Computed values

hexagonal CmCl3 (space group No. 176) was studied in r2SCAN, where its largest phonon frequency in the Brillouin zone equals 263 cm⁻¹, its average phonon frequency ⟨ω⟩ equals 156 cm⁻¹, its equivalent Debye temperature for the first phonon frequency moment equals 299 K, its width of the widest forbidden frequency range between phonon bands equals 17 cm⁻¹, its zero-point energy (ZPE) equals 29.0 meV/atom and its specific heat c_v at 298 K equals 0.267 J/(g K).

Within r2SCAN+U, orthorhombic SnCoZnO4 (space group No. 74) is found to have a calculated band gap E_g of 1.4 eV.